First-principles data

- transport of a substitutional Ti atom with an accompanying vacancy on the Al sublattice along the Σ3 (112)[1-10] symmetric tilt grain boundary of CsCl-prototype IrAl: DFT (r2SCAN) (remark: not checked against measurements) energy change on moving the defect from bulk IrAl to the boundary (negative if energetically favourable) 0.05 eV